Computed values

formula, case, method, remark, result
"Ge(100)-(2×1), with one H on each dimer atom", "etch step (*Ge)2(*GeH)Ge• + NF3(g) → (*Ge)2(*GeH)GeF + NF2(g) (the dangling bond taking F from NF3), 1.28 nm² cell", r2SCAN+rVV10, "its k-points omit Γ, so the gap may be too wide", "E_LUMO − E_vac of the slab (after the step, any gaseous product desorbed) -3.83 eV"
Si(100)-2×1 slab with one OH on every dimer atom on one side of the row and one H on every dimer atom on the other, "reaction O-H* + O-GaMe2* → (O)2GaMe* + CH4 (later ligand exchange; following O-H* + GaMe3 → O-GaMe2* + CH4; the grafted Ga is bonded to one O and one OH of the surface), 1.18 nm² supercell", r2SCAN+rVV10, "its k-points omit Γ, so the gap may be too wide", E_LUMO of the reacted slab vs. vacuum (any gas-phase product removed) -3.09 eV
a-InGaZnO4 (6.9 OH/nm²), "reaction O-H* + O-TiCl3* → (O)2TiCl2* + HCl (later ligand exchange; following O-H* + TiCl4 → O-TiCl3* + HCl; the grafted Ti is bonded to one O and one OH of the surface), 1.16 nm² supercell", HSE06-D3(BJ)//r2SCAN+rVV10, one patch of a glass that a learned potential made, E_LUMO of the reacted slab vs. vacuum (any gas-phase product removed) -4.35 eV
dimerized Si0.5Ge0.5(100)-(2×1) with all dimer atoms singly capped by hydrogen, "etch step (*Ge)(*Si)Ge(OH)2 + H2O(g) + H2O(g) → (*Si)Ge(OH)3 + *GeH + H2O(g) (H2O breaking the Ge-Ge back bond, with a second H2O as the proton's relay; once the site has reacted with 1 H2O), reacting Ge with initial Ge–O 1.79, 1.80 Å, Ge–Si 2.40 Å and Ge–Ge 2.44 Å, 2.44 Å bond cleaved, 1.22 nm² supercell", r2SCAN+rVV10, "its k-points omit Γ, so the gap may be too wide; one random arrangement of the alloy", "E_LUMO − E_vac of the slab (after the step, any gaseous product desorbed) -3.22 eV"
a-SiO2 (4.1 OH/nm²), "reaction (O)2ZrCl2* + H2O → (O)2ZrCl(OH)* + HCl (co-reactant's ligand exchange; following O-H* + ZrCl4 → O-ZrCl3* + HCl and then O-H* + O-ZrCl3* → (O)2ZrCl2* + HCl; the grafted Zr is bonded to two O and one OH of the surface), 1.45 nm² supercell", HSE06-D3(BJ)//r2SCAN+rVV10, one patch of a glass that a learned potential made, E_LUMO of the reacted slab vs. vacuum (any gas-phase product removed) -2.09 eV
"hydroxylated α-Al2O3(0001), with 15.3 bridging OH per nm²", "reaction O-H* + B(NMe2)3 → O-B(NMe2)2* + HNMe2 (first ligand exchange), 1.37 nm² cell", HSE06-D3(BJ)//r2SCAN+rVV10, -, E_LUMO of the reacted slab vs. vacuum (any gas-phase product removed) -0.79 eV